HSE run on h-BN, Sr substituting for B (remark: not checked against measurements) finished: 0–0 transition energy for electron capture starting from charge state 0 = 3.34 eV, structural relaxation energy after a defect of charge 0 captures an electron = 0.81 eV, average phonon energy for electron capture in charge state 0 = 111 meV, classical activation energy for non-radiative electron capture by a centre of charge 0 = 1.97 eV, emission peak energy for radiative electron capture in charge state 0 = 2.53 eV, luminescence band width at 300 K for capture of an electron by the defect with charge 0 = 0.72 eV
HSE run on sinoite (Si2ON2), La substituting for Si (remark: the carriers may be the host's own; not checked against measurements) finished: 0–0 transition energy for electron capture starting from charge state 0 = 4.70 eV, structural relaxation energy after a defect of charge 0 captures an electron = 1.63 eV, average phonon energy for electron capture in charge state 0 = 77 meV, classical activation energy for non-radiative electron capture by a centre of charge 0 = 1.45 eV, emission peak energy for radiative electron capture in charge state 0 = 3.07 eV, luminescence band width at 300 K for capture of an electron by the defect with charge 0 = 0.88 eV
DD-RSH-CAM run on CaF2 [Fm-3m], B on Ca's site (remark: this method missed its lab check on levels) finished: ZPL energy for hole capture by the -2 charge state = 11.37 eV, lattice reorganization energy λ (h⁺ capture, initial q = -2) = 2.08 eV, mean energy of the phonons coupled to hole capture by a centre of charge -2 = 81 meV, lower bound on the Huang–Rhys factor S for hole capture in charge state -2 = 25.5, classical energy barrier for hole capture by multiphonon emission at charge -2 = 10.39 eV, vertical emission energy for radiative hole capture by the -2 state = 9.29 eV
HSE run on bixbyite In2O3 [Ia-3], Re on In's site, on the 24d site with 6 O neighbours at a mean 2.19 Å (remark: a lower state may be missing) finished: ZPL energy for hole capture by the +2 charge state = 1.56 eV, lattice reorganization energy λ (h⁺ capture, initial q = +2) = 1.10 eV, mean energy of the phonons coupled to hole capture by a centre of charge +2 = 67 meV, lower bound on the Huang–Rhys factor S for hole capture in charge state +2 = 16.3, classical energy barrier for hole capture by multiphonon emission at charge +2 = 0.05 eV
DD-RSH-CAM run on AlAs, N interstitial defect (remark: a lower state may be missing; this method missed its lab check on levels) finished: ZPL energy for hole capture by the -1 charge state = 1.30 eV, lattice reorganization energy λ (h⁺ capture, initial q = -1) = 0.52 eV, mean energy of the phonons coupled to hole capture by a centre of charge -1 = 40 meV, lower bound on the Huang–Rhys factor S for hole capture in charge state -1 = 13.1, classical energy barrier for hole capture by multiphonon emission at charge -1 = 0.29 eV, vertical emission energy for radiative hole capture by the -1 state = 0.78 eV
DD-RSH-CAM run on 4H-SiC, B substituting for C, 2a site, CN = 4 (Si), d_avg = 1.89 Å (remark: a charge may not be stable; this method missed its lab check on levels) finished: 0–0 transition energy for electron capture starting from charge state 0 = 2.58 eV, structural relaxation energy after a defect of charge 0 captures an electron = 0.41 eV, average phonon energy for electron capture in charge state 0 = 87 meV, lower limit on the Huang–Rhys factor for electron capture by a center of charge 0 = 4.7, classical activation energy for non-radiative electron capture by a centre of charge 0 = 2.87 eV, emission peak energy for radiative electron capture in charge state 0 = 2.17 eV
HSE run on cubic diamond (C), substitutional Er (remark: not converged with the cell's size; not checked against measurements) finished: 0–0 transition energy for electron capture starting from charge state 0 = 3.02 eV, structural relaxation energy after a defect of charge 0 captures an electron = 0.38 eV, average phonon energy for electron capture in charge state 0 = 68 meV, classical activation energy for non-radiative electron capture by a centre of charge 0 = 4.62 eV, emission peak energy for radiative electron capture in charge state 0 = 2.64 eV, luminescence band width at 300 K for capture of an electron by the defect with charge 0 = 0.41 eV
r2SCAN with HSE06 band edges run on polar orthorhombic ZrO2, Ti substituting for Zr (remark: this method missed its lab check on levels) finished: ZPL energy for hole capture by the -1 charge state = 4.02 eV, lattice reorganization energy λ (h⁺ capture, initial q = -1) = 0.90 eV, mean energy of the phonons coupled to hole capture by a centre of charge -1 = 72 meV, lower bound on the Huang–Rhys factor S for hole capture in charge state -1 = 12.5, classical energy barrier for hole capture by multiphonon emission at charge -1 = 2.69 eV, FWHM at 300 K of the luminescence from hole capture by a centre of charge -1 = 0.64 eV
HSE run on cubic BAs [F-43m], interstitial Cl (remark: a lower state may be missing; not converged with the cell's size; this method missed its lab check on levels) finished: ZPL energy for hole capture by the -1 charge state = 1.29 eV, lattice reorganization energy λ (h⁺ capture, initial q = -1) = 0.19 eV, mean energy of the phonons coupled to hole capture by a centre of charge -1 = 47 meV, lower bound on the Huang–Rhys factor S for hole capture in charge state -1 = 3.9, classical energy barrier for hole capture by multiphonon emission at charge -1 = 1.66 eV, vertical emission energy for radiative hole capture by the -1 state = 1.11 eV
DD-RSH-CAM run on AlSb, Ru substituting for Al (remark: a charge may not be stable) finished: ZPL energy for hole capture by the -1 charge state = 0.99 eV, lattice reorganization energy λ (h⁺ capture, initial q = -1) = 0.18 eV, mean energy of the phonons coupled to hole capture by a centre of charge -1 = 25 meV, lower bound on the Huang–Rhys factor S for hole capture in charge state -1 = 7.2, classical energy barrier for hole capture by multiphonon emission at charge -1 = 0.89 eV, vertical emission energy for radiative hole capture by the -1 state = 0.81 eV
DD-RSH-CAM run on GaAs, Pd substituting for Ga (remark: a charge may not be stable; a lower state may be missing) finished: 0–0 transition energy for electron capture starting from charge state 0 = 0.93 eV, structural relaxation energy after a defect of charge 0 captures an electron = 0.20 eV, average phonon energy for electron capture in charge state 0 = 20 meV, lower limit on the Huang–Rhys factor for electron capture by a center of charge 0 = 10.2, classical activation energy for non-radiative electron capture by a centre of charge 0 = 0.66 eV, emission peak energy for radiative electron capture in charge state 0 = 0.73 eV
DD-RSH-CAM run on YAG (Y3Al5O12) [Ia-3d], Zn substituting for Y (remark: a lower state may be missing; this method missed its lab check on levels) finished: 0–0 transition energy for electron capture starting from charge state 0 = 5.53 eV, structural relaxation energy after a defect of charge 0 captures an electron = 1.46 eV, average phonon energy for electron capture in charge state 0 = 68 meV, classical activation energy for non-radiative electron capture by a centre of charge 0 = 2.83 eV, emission peak energy for radiative electron capture in charge state 0 = 4.07 eV, luminescence band width at 300 K for capture of an electron by the defect with charge 0 = 0.80 eV
r2SCAN with HSE06 band edges run on ordered Sc0.125Al0.875N [Cm], H substituting for N, ordered alloy, Wyckoff 4b, NN: 3 Al + 1 Sc, d_avg = 1.91 Å finished: ZPL energy for hole capture by the +1 charge state = 2.87 eV, lattice reorganization energy λ (h⁺ capture, initial q = +1) = 1.19 eV, mean energy of the phonons coupled to hole capture by a centre of charge +1 = 70 meV, lower bound on the Huang–Rhys factor S for hole capture in charge state +1 = 17.1, classical energy barrier for hole capture by multiphonon emission at charge +1 = 0.59 eV, FWHM at 300 K of the luminescence from hole capture by a centre of charge +1 = 0.73 eV
r2SCAN with HSE06 band edges run on ordered Hf0.5Zr0.5O2 [Cmmm], Cu interstitial defect (remark: a lower state may be missing) finished: 0–0 transition energy for electron capture starting from charge state +2 = 3.12 eV, structural relaxation energy after a defect of charge +2 captures an electron = 1.32 eV, average phonon energy for electron capture in charge state +2 = 56 meV, classical activation energy for non-radiative electron capture by a centre of charge +2 = 0.62 eV, luminescence band width at 300 K for capture of an electron by the defect with charge +2 = 0.72 eV
DD-RSH-CAM run on HfO2 [Pca21], interstitial Mo (remark: a lower state may be missing; this method missed its lab check on levels) finished: ZPL energy for hole capture by the +1 charge state = 4.05 eV, lattice reorganization energy λ (h⁺ capture, initial q = +1) = 0.92 eV, mean energy of the phonons coupled to hole capture by a centre of charge +1 = 59 meV, classical energy barrier for hole capture by multiphonon emission at charge +1 = 2.65 eV, vertical emission energy for radiative hole capture by the +1 state = 3.13 eV, FWHM at 300 K of the luminescence from hole capture by a centre of charge +1 = 0.61 eV
HSE run on zincblende Ge0.5Si0.5, Cr substituting for Ge (remark: this method missed its lab check on levels) finished: ZPL energy for hole capture by the -1 charge state = 0.65 eV
r2SCAN with HSE06 band edges run on rutile SnO2 [P42/mnm], Re substituting for Sn finished: ZPL energy for hole capture by the +1 charge state = 1.87 eV, lattice reorganization energy λ (h⁺ capture, initial q = +1) = 0.74 eV, mean energy of the phonons coupled to hole capture by a centre of charge +1 = 84 meV, lower bound on the Huang–Rhys factor S for hole capture in charge state +1 = 8.8, classical energy barrier for hole capture by multiphonon emission at charge +1 = 0.43 eV, FWHM at 300 K of the luminescence from hole capture by a centre of charge +1 = 0.61 eV
HSE run on sapphire (Al2O3), Er substituting for Al finished: 0–0 transition energy for electron capture starting from charge state +1 = 7.73 eV, structural relaxation energy after a defect of charge +1 captures an electron = 1.57 eV, average phonon energy for electron capture in charge state +1 = 81 meV, lower limit on the Huang–Rhys factor for electron capture by a center of charge +1 = 19.4, classical activation energy for non-radiative electron capture by a centre of charge +1 = 6.02 eV, emission peak energy for radiative electron capture in charge state +1 = 6.16 eV
r2SCAN with HSE06 band edges run on diamond cubic Si [Fd-3m], interstitial Mn (remark: a lower state may be missing) finished: ZPL energy for hole capture by the 0 charge state = 0.76 eV, lattice reorganization energy λ (h⁺ capture, initial q = 0) = 0.08 eV, FWHM at 300 K of the luminescence from hole capture by a centre of charge 0 = 0.15 eV
HSE run on ordered In0.125Al0.875N [Cm], Hf substituting for Al, chemically ordered alloy, 4b site, 4 N neighbors, mean bond length 1.89 Å (remark: a lower state may be missing; this method missed its lab check on levels) finished: ZPL energy for hole capture by the 0 charge state = 4.38 eV, lattice reorganization energy λ (h⁺ capture, initial q = 0) = 0.98 eV, mean energy of the phonons coupled to hole capture by a centre of charge 0 = 67 meV, lower bound on the Huang–Rhys factor S for hole capture in charge state 0 = 14.6, classical energy barrier for hole capture by multiphonon emission at charge 0 = 2.97 eV, vertical emission energy for radiative hole capture by the 0 state = 3.41 eV
r2SCAN with HSE06 band edges run on ZnInGaO4 [R3m], Au on In's site finished: 0–0 transition energy for electron capture starting from charge state +2 = 1.71 eV, structural relaxation energy after a defect of charge +2 captures an electron = 1.10 eV, average phonon energy for electron capture in charge state +2 = 54 meV, lower limit on the Huang–Rhys factor for electron capture by a center of charge +2 = 20.4, classical activation energy for non-radiative electron capture by a centre of charge +2 = 0.09 eV
r2SCAN with HSE06 band edges run on B4C [Cm], As substituting for C, 2a site, CN = 6 (B), d_avg = 1.74 Å (remark: this method missed its lab check on levels) finished: ZPL energy for hole capture by the -1 charge state = 3.07 eV, lattice reorganization energy λ (h⁺ capture, initial q = -1) = 0.70 eV, mean energy of the phonons coupled to hole capture by a centre of charge -1 = 65 meV, classical energy barrier for hole capture by multiphonon emission at charge -1 = 2.01 eV, FWHM at 300 K of the luminescence from hole capture by a centre of charge -1 = 0.54 eV
DD-RSH-CAM run on zinc-blende ZnSe [F-43m], Ge on Zn's site (remark: a charge may not be stable) finished: 0–0 transition energy for electron capture starting from charge state +2 = 1.57 eV, structural relaxation energy after a defect of charge +2 captures an electron = 0.61 eV, average phonon energy for electron capture in charge state +2 = 25 meV, lower limit on the Huang–Rhys factor for electron capture by a center of charge +2 = 24.7, classical activation energy for non-radiative electron capture by a centre of charge +2 = 0.37 eV, emission peak energy for radiative electron capture in charge state +2 = 0.96 eV
DD-RSH-CAM run on LiNbO3-type LiTaO3, Al interstitial defect (remark: a lower state may be missing; the guest may have taken a host atom's site; this method missed its lab check on levels) finished: ZPL energy for hole capture by the +2 charge state = 5.82 eV, lattice reorganization energy λ (h⁺ capture, initial q = +2) = 0.69 eV, mean energy of the phonons coupled to hole capture by a centre of charge +2 = 95 meV, lower bound on the Huang–Rhys factor S for hole capture in charge state +2 = 7.3, classical energy barrier for hole capture by multiphonon emission at charge +2 = 9.61 eV, vertical emission energy for radiative hole capture by the +2 state = 5.14 eV
r2SCAN with HSE06 band edges run on paratellurite (TeO2), Cr substituting for Te (remark: this method missed its lab check on levels) finished: 0–0 transition energy for electron capture starting from charge state 0 = 2.42 eV, structural relaxation energy after a defect of charge 0 captures an electron = 1.26 eV, average phonon energy for electron capture in charge state 0 = 73 meV, lower limit on the Huang–Rhys factor for electron capture by a center of charge 0 = 17.2, classical activation energy for non-radiative electron capture by a centre of charge 0 = 0.26 eV, luminescence band width at 300 K for capture of an electron by the defect with charge 0 = 0.76 eV
r2SCAN+rVV10 with HSE06 band edges run on monoclinic As2Se3 [P21/c], Mo interstitial defect (remark: a lower state may be missing) finished: 0–0 transition energy for electron capture starting from charge state +1 = 1.12 eV, structural relaxation energy after a defect of charge +1 captures an electron = 0.19 eV, luminescence band width at 300 K for capture of an electron by the defect with charge +1 = 0.24 eV
DD-RSH-CAM run on ceria (CeO2) [Fm-3m], H interstitial defect (remark: not checked against measurements) finished: ZPL energy for hole capture by the 0 charge state = 3.36 eV, lattice reorganization energy λ (h⁺ capture, initial q = 0) = 1.01 eV, mean energy of the phonons coupled to hole capture by a centre of charge 0 = 64 meV, lower bound on the Huang–Rhys factor S for hole capture in charge state 0 = 15.7, classical energy barrier for hole capture by multiphonon emission at charge 0 = 1.36 eV, vertical emission energy for radiative hole capture by the 0 state = 2.35 eV
HSE run on MgO, Pd interstitial defect (remark: a lower state may be missing; this method missed its lab check on levels) finished: 0–0 transition energy for electron capture starting from charge state +1 = 3.51 eV, structural relaxation energy after a defect of charge +1 captures an electron = 1.27 eV, average phonon energy for electron capture in charge state +1 = 69 meV, lower limit on the Huang–Rhys factor for electron capture by a center of charge +1 = 18.3, classical activation energy for non-radiative electron capture by a centre of charge +1 = 0.99 eV, emission peak energy for radiative electron capture in charge state +1 = 2.24 eV
r2SCAN+rVV10 with HSE06 band edges run on 3R-MoS2 [R3m], Al substituting for Mo (remark: the carriers may be the host's own; this method missed its lab check on levels) finished: 0–0 transition energy for electron capture starting from charge state 0 = 1.05 eV, structural relaxation energy after a defect of charge 0 captures an electron = 0.07 eV, luminescence band width at 300 K for capture of an electron by the defect with charge 0 = 0.14 eV
r2SCAN with HSE06 band edges + a polaron self-interaction correction run on tetragonal PbTiO3, H substituting for O, 1b site, CN = 1 (Ti), d_avg = 1.76 Å (remark: this method missed its lab check on levels) finished: ZPL energy for hole capture by the 0 charge state = 2.60 eV, lattice reorganization energy λ (h⁺ capture, initial q = 0) = 0.75 eV, mean energy of the phonons coupled to hole capture by a centre of charge 0 = 89 meV, lower bound on the Huang–Rhys factor S for hole capture in charge state 0 = 8.4, classical energy barrier for hole capture by multiphonon emission at charge 0 = 1.13 eV, FWHM at 300 K of the luminescence from hole capture by a centre of charge 0 = 0.63 eV
DD-RSH-CAM run on anatase (TiO2), Cr interstitial defect (remark: a lower state may be missing; this method missed its lab check on levels) finished: 0–0 transition energy for electron capture starting from charge state +4 = 2.42 eV, structural relaxation energy after a defect of charge +4 captures an electron = 1.49 eV, average phonon energy for electron capture in charge state +4 = 84 meV, lower limit on the Huang–Rhys factor for electron capture by a center of charge +4 = 17.8, classical activation energy for non-radiative electron capture by a centre of charge +4 = 0.15 eV, emission peak energy for radiative electron capture in charge state +4 = 0.94 eV
r2SCAN with HSE06 band edges run on α-AlF3 [R-3c], Ni interstitial defect (remark: a lower state may be missing; an unsure finite-size correction) finished: 0–0 transition energy for electron capture starting from charge state +2 = 5.52 eV, structural relaxation energy after a defect of charge +2 captures an electron = 2.07 eV, average phonon energy for electron capture in charge state +2 = 61 meV, lower limit on the Huang–Rhys factor for electron capture by a center of charge +2 = 33.9, classical activation energy for non-radiative electron capture by a centre of charge +2 = 1.44 eV, luminescence band width at 300 K for capture of an electron by the defect with charge +2 = 0.92 eV